Crystal & System & Theory & Remark & Result \\
\hline
Bi_Ge or Bi_Si at the interface between Si and the Si$_{0.75}$Ge$_{0.25}$(001) substrate & 2D concentration of 1.66×10¹⁴ atoms per cm² & DFT-r2SCAN & the alloy is an ordered stand-in & ΔE (substituting for Si in Si atomic layer 2, relative to the main interface site) 0.01 eV; site energy w.r.t. the main interface site (substitutional, bulk-like Si) 0.03 eV \\
N_Si substitutional impurity at the MoSi$_{2}$(110)∥Si(111) interface & 2D concentration of 1.95×10¹⁴ atoms per cm² & DFT-HSE06 & another sort of site lies lower; the contact is strongly strained; an idealized interface; the same calculation in r2SCAN failed its lab check & energy on the Si site in the first atomic layer of MoSi$_{2}$ relative to the main interface site 0.00 eV; ΔE (main interface site → interfacial interstitial site) -0.71 eV; dopant energy on the Si sublattice deep inside MoSi$_{2}$, relative to the primary interface site 3.71 eV \\
Ge in place of Ga at the interface of Pd(001) on GaN(0001) & 1.42×10¹⁴ per cm² & DFT-HSE06 & a lone dopant may differ; an idealized interface; the same calculation in r2SCAN failed its lab check on Si and Ge & dopant energy on the Ga sublattice deep inside GaN, relative to the primary interface site 1.73 eV; solute energy measured from the principal interface site (substitutional for Ga, third GaN atomic plane) 0.30 eV; energy on the Ga site in the first atomic layer of GaN relative to the main interface site 0.00 eV \\
Te in place of P at the interface of In0.5Al0.5P on In0.5Ga0.5P(001) & 1.55×10¹⁴ per cm² & DFT-r2SCAN & - & dopant energy on the P sublattice deep inside In$_{0.5}$Ga$_{0.5}$P, relative to the primary interface site -0.04 eV; E(P site, 7th In$_{0.5}$Ga$_{0.5}$P atomic layer) − E(main interface site) -0.03 eV; solute energy measured from the principal interface site (substitutional for P, third In$_{0.5}$Ga$_{0.5}$P atomic plane) 0.00 eV; energy on the P site in the first atomic layer of In$_{0.5}$Ga$_{0.5}$P relative to the main interface site 0.05 eV; E(P site, 2nd In$_{0.5}$Al$_{0.5}$P atomic layer) − E(main interface site) 0.11 eV; dopant energy on the P sublattice deep inside In$_{0.5}$Al$_{0.5}$P, relative to the primary interface site 0.10 eV \\
S incorporated on Ge or Si sites at the boundary between the Ge layer and the underlying Si(111) & 2D concentration of 1.95×10¹⁴ atoms per cm² & DFT-r2SCAN & - & site energy w.r.t. the main interface site (substitutional, bulk-like Si) 0.03 eV; substitutional dopant energy in the sixth silicon atomic layer from the interface, referenced to the primary interface site 0.03 eV; solute energy relative to the main interface site (Si site, third atomic layer on the Si side) 0.03 eV; ΔE (substituting for Si in Si atomic layer 2, relative to the main interface site) 0.00 eV; relative energy E$_{rel}$ on a lattice site in the 1st atomic plane of Si (main interface site taken as zero) 0.24 eV; relative energy E$_{rel}$ on a lattice site in the 1st atomic plane of Ge (main interface site taken as zero) 0.24 eV \\
Sn_Si substitutional impurity at the Ti$_{5}$Si$_{3}$(10-11)∥Si(001) interface & 2D concentration of 1.69×10¹⁴ atoms per cm² & DFT-r2SCAN & another sort of site lies lower; the contact is strongly strained; an idealized interface; this method failed its lab check & dopant energy on the Ti sublattice deep inside Ti$_{5}$Si$_{3}$, relative to the primary interface site 0.67 eV \\
Si$_{0.5}$Ge$_{0.5}$/Si(110) heterojunction with Ga on an interfacial Ge or Si site & 2D concentration of 1.19×10¹⁴ atoms per cm² & DFT-HSE06 & the alloy is an ordered stand-in & site energy w.r.t. the main interface site (substitutional, bulk-like Si) 0.29 eV; E(Si site, 2nd Si$_{0.5}$Ge$_{0.5}$ atomic layer) − E(main interface site) 0.00 eV; E(Ge site, 2nd Si$_{0.5}$Ge$_{0.5}$ atomic layer) − E(main interface site) 0.04 eV; dopant energy on the Si sublattice deep inside Si$_{0.5}$Ge$_{0.5}$, relative to the primary interface site -0.04 eV \\
Si$_{0.5}$Ge$_{0.5}$/Si(111) heterojunction with Al on an interfacial Ge or Si site & 2D concentration of 1.95×10¹⁴ atoms per cm² & DFT-r2SCAN & the alloy is an ordered stand-in & site energy w.r.t. the main interface site (substitutional, bulk-like Si) 0.31 eV; substitutional dopant energy in the sixth silicon atomic layer from the interface, referenced to the primary interface site 0.30 eV; solute energy relative to the main interface site (Si site, third atomic layer on the Si side) 0.27 eV; relative energy E$_{rel}$ on a lattice site in the 1st atomic plane of Si (main interface site taken as zero) 0.16 eV; energy on the Si site in the first atomic layer of Si$_{0.5}$Ge$_{0.5}$ relative to the main interface site 0.02 eV; E(Ge site, 2nd Si$_{0.5}$Ge$_{0.5}$ atomic layer) − E(main interface site) 0.03 eV \\
O in place of C at the interface of Mo(110) on 4H-SiC(0001) & 1.22×10¹⁴ per cm² & DFT-HSE06 & an idealized interface; the same calculation in r2SCAN failed its lab check on Si and Ge & ΔE(X_C, 4th atomic layer of 4H-SiC) vs. main interface site 1.86 eV; relative energy of a dopant substituting for C in the 2nd atomic layer of 4H-SiC (main interface site = 0) 0.00 eV \\
Sb_Si substitutional impurity at the Sc$_{3}$Si$_{5}$(11-20)∥Si(001) interface & 2D concentration of 1.12×10¹⁴ atoms per cm² & DFT-r2SCAN & an idealized interface; this method failed its lab check & site energy w.r.t. the main interface site (substitutional, bulk-like Si) 1.38 eV; energy change on moving the dopant from the main interface site to the Si lattice site in the seventh atomic layer on the Si side 1.33 eV; solute energy relative to the main interface site (Si site, third atomic layer on the Si side) 1.14 eV; relative energy E$_{rel}$ on a lattice site in the 1st atomic plane of Si (main interface site taken as zero) 0.00 eV; energy on the Si site in the first atomic layer of Sc$_{3}$Si$_{5}$ relative to the main interface site 0.16 eV; solute energy measured from the principal interface site (substitutional for Si, third Sc$_{3}$Si$_{5}$ atomic plane) 0.19 eV \\
Sb substituting for Ge or Si at the interface of Ge grown on Si$_{0.25}$Ge$_{0.75}$(001) & 2D concentration of 1.59×10¹⁴ atoms per cm² & DFT-HSE06 & the alloy is an ordered stand-in & dopant energy on the Ge sublattice deep inside Si$_{0.25}$Ge$_{0.75}$, relative to the primary interface site -0.01 eV; solute energy measured from the principal interface site (substitutional for Ge, third Si$_{0.25}$Ge$_{0.75}$ atomic plane) 0.00 eV; E(Ge site, 2nd Si$_{0.25}$Ge$_{0.75}$ atomic layer) − E(main interface site) 0.01 eV; site energy w.r.t. the main interface site (substitutional, bulk-like Ge) 0.03 eV \\
N incorporated on the P sublattice at the In$_{0.5}$Al$_{0.5}$P-on-In$_{0.5}$Ga$_{0.5}$P(001) interface & 2D concentration of 1.55×10¹⁴ atoms per cm² & DFT-r2SCAN & - & dopant energy on the P sublattice deep inside In$_{0.5}$Ga$_{0.5}$P, relative to the primary interface site 0.63 eV; E(P site, 7th In$_{0.5}$Ga$_{0.5}$P atomic layer) − E(main interface site) 0.63 eV; solute energy measured from the principal interface site (substitutional for P, third In$_{0.5}$Ga$_{0.5}$P atomic plane) 0.63 eV; energy on the P site in the first atomic layer of In$_{0.5}$Ga$_{0.5}$P relative to the main interface site 0.31 eV; E(P site, 2nd In$_{0.5}$Al$_{0.5}$P atomic layer) − E(main interface site) 0.00 eV; dopant energy on the P sublattice deep inside In$_{0.5}$Al$_{0.5}$P, relative to the primary interface site 0.01 eV \\
Sb impurity on a mixed (Ge,Si) site at the interface between NiSi$_{0.5}$Ge$_{0.5}$(010) and Si$_{0.5}$Ge$_{0.5}$(001) & 2D concentration of 1.62×10¹⁴ atoms per cm² & DFT-HSE06 & an idealized interface; the same calculation in r2SCAN failed its lab check & dopant energy on the Ge sublattice deep inside Si$_{0.5}$Ge$_{0.5}$, relative to the primary interface site 0.94 eV; solute energy measured from the principal interface site (substitutional for Ge, third Si$_{0.5}$Ge$_{0.5}$ atomic plane) 0.28 eV; E(Si site, 2nd Si$_{0.5}$Ge$_{0.5}$ atomic layer) − E(main interface site) 0.11 eV; energy on the Ge site in the first atomic layer of Si$_{0.5}$Ge$_{0.5}$ relative to the main interface site 0.00 eV; dopant energy on the Ge sublattice deep inside NiSi$_{0.5}$Ge$_{0.5}$, relative to the primary interface site 0.50 eV \\
hydrogen interstitial at the TiN(001)/Si(001) interface & 2D concentration of 1.35×10¹⁴ atoms per cm² & DFT-HSE06 & the contact is strongly strained; an idealized interface; the same calculation in r2SCAN failed its lab check & energy of an interstitial in Si away from the interface, relative to the main interface site 1.99 eV; ΔE (main interface site → interfacial interstitial site) 0.00 eV; energy of an interstitial in bulk TiN relative to the main interface site 2.32 eV \\
Mn substituting for Al or Ga at the Al$_{0.25}$Ga$_{0.75}$N/GaN(0001) interface & 2D concentration of 2.85×10¹⁴ atoms per cm² & DFT-r2SCAN & - & dopant energy on the Ga sublattice deep inside GaN, relative to the primary interface site 0.01 eV; energy on the Ga site in the fifth atomic layer of GaN relative to the main interface site 0.01 eV; solute energy measured from the principal interface site (substitutional for Ga, third GaN atomic plane) 0.01 eV; energy on the Ga site in the first atomic layer of GaN relative to the main interface site 0.00 eV; E(Al site, 2nd Al$_{0.25}$Ga$_{0.75}$N atomic layer) − E(main interface site) 0.03 eV; dopant energy on the Al sublattice deep inside Al$_{0.25}$Ga$_{0.75}$N, relative to the primary interface site 0.04 eV \\
Sc in place of Ga or In at the interface of In0.5Ga0.5P on GaAs(001) & 1.56×10¹⁴ per cm² & DFT-r2SCAN & - & dopant energy on the Ga sublattice deep inside In$_{0.5}$Ga$_{0.5}$P, relative to the primary interface site -0.12 eV \\
As replacing Si at the interface between Si(001) and SiO$_{2}$, dimer interface model & 2D concentration of 1.69×10¹⁴ atoms per cm² & DFT-HSE06 & energies inside the oxide are probably several eV too high; an idealized interface; this method failed its lab check & site energy w.r.t. the main interface site (substitutional, bulk-like Si) 0.09 eV; ΔE (substituting for Si in Si atomic layer 2, relative to the main interface site) 0.00 eV; dopant energy on the Si sublattice deep inside SiO$_{2}$, relative to the primary interface site 6.35 eV \\
S in place of Ge or Si at the interface of Si on Si0.75Ge0.25(001) & 1.66×10¹⁴ per cm² & DFT-r2SCAN & the alloy is an ordered stand-in & ΔE (substituting for Si in Si atomic layer 2, relative to the main interface site) 0.05 eV; site energy w.r.t. the main interface site (substitutional, bulk-like Si) 0.06 eV \\
Se impurity on a mixed (Ge,Si) site at the interface between NiSi$_{0.5}$Ge$_{0.5}$(010) and Si$_{0.5}$Ge$_{0.5}$(001) & 2D concentration of 1.62×10¹⁴ atoms per cm² & DFT-r2SCAN & a nearly equal site gives another shift; an idealized interface; this method failed its lab check & energy on the Si site in the first atomic layer of NiSi$_{0.5}$Ge$_{0.5}$ relative to the main interface site 0.00 eV; E(Ge site, 2nd NiSi$_{0.5}$Ge$_{0.5}$ atomic layer) − E(main interface site) 0.11 eV; dopant energy on the Ge sublattice deep inside NiSi$_{0.5}$Ge$_{0.5}$, relative to the primary interface site 0.59 eV \\
N_Si substitutional impurity at the TiSi(001)∥Si(111) interface & 2D concentration of 1.95×10¹⁴ atoms per cm² & DFT-r2SCAN & another sort of site lies lower; the contact is strongly strained; a lone dopant may differ; an idealized interface; this method failed its lab check & energy of an interstitial in Si away from the interface, relative to the main interface site 1.54 eV; site energy w.r.t. the main interface site (substitutional, bulk-like Si) 1.81 eV; substitutional dopant energy in the sixth silicon atomic layer from the interface, referenced to the primary interface site 1.76 eV; solute energy relative to the main interface site (Si site, third atomic layer on the Si side) 1.61 eV; relative energy E$_{rel}$ on a lattice site in the 1st atomic plane of Si (main interface site taken as zero) 1.03 eV; energy on the Si site in the first atomic layer of TiSi relative to the main interface site 0.00 eV \\
F interstitial at the TiSi(111)/Si(001) interface & 2D concentration of 1.12×10¹⁴ atoms per cm² & DFT-r2SCAN & another sort of site lies lower; a nearly equal site gives another shift; an idealized interface; this method failed its lab check & energy of an interstitial in Si away from the interface, relative to the main interface site 1.95 eV; ΔE (main interface site → interfacial interstitial site) 0.00 eV; substitutional site energy on the Si site at the interface, relative to the main interface site -0.39 eV; dopant energy on the Si sublattice deep inside TiSi, relative to the primary interface site 2.06 eV; energy of an interstitial in bulk TiSi relative to the main interface site 2.67 eV \\
P impurity on a mixed (Ge,Si) site at the interface between Ti$_{5}$Si$_{3}$(0001) and Si$_{0.5}$Ge$_{0.5}$(111) & 2D concentration of 1.88×10¹⁴ atoms per cm² & DFT-r2SCAN & another sort of site lies lower; the contact is strongly strained; an idealized interface; this method failed its lab check & dopant energy on the Ge sublattice deep inside Si$_{0.5}$Ge$_{0.5}$, relative to the primary interface site 2.12 eV; dopant energy on the Si sublattice deep inside Si$_{0.5}$Ge$_{0.5}$, relative to the primary interface site 2.14 eV; energy change on moving the dopant from the main interface site to the Si site in the sixth atomic layer on the Si$_{0.5}$Ge$_{0.5}$ side 1.97 eV; solute energy measured from the principal interface site (substitutional for Ge, third Si$_{0.5}$Ge$_{0.5}$ atomic plane) 1.52 eV; energy on the Ge site in the first atomic layer of Si$_{0.5}$Ge$_{0.5}$ relative to the main interface site 1.29 eV; energy on the Si site in the first atomic layer of Ti$_{5}$Si$_{3}$ relative to the main interface site 0.65 eV \\
Ga substituting for Ge or Si at the CoSi$_{2}$(001)/Si$_{0.5}$Ge$_{0.5}$(001) interface & 2D concentration of 1.62×10¹⁴ atoms per cm² & DFT-r2SCAN & another sort of site lies lower; the contact is strongly strained; an idealized interface; this method failed its lab check & energy on the Ge site in the first atomic layer of Si$_{0.5}$Ge$_{0.5}$ relative to the main interface site 0.26 eV; E(Si site, 2nd CoSi$_{2}$ atomic layer) − E(main interface site) 0.00 eV; dopant energy on the Co sublattice deep inside CoSi$_{2}$, relative to the primary interface site 0.37 eV; dopant energy on the Si sublattice deep inside CoSi$_{2}$, relative to the primary interface site 0.60 eV \\
O interstitial at the PtSi(110)/Si(111) interface & 2D concentration of 1.3×10¹⁴ atoms per cm² & DFT-r2SCAN & another sort of site lies lower; a lone dopant may differ; an idealized interface; this method failed its lab check & energy of an interstitial in Si away from the interface, relative to the main interface site 1.06 eV; ΔE (main interface site → interfacial interstitial site) 0.00 eV; dopant energy on the Pt sublattice deep inside PtSi, relative to the primary interface site 1.30 eV; energy of an interstitial in bulk PtSi relative to the main interface site 2.97 eV \\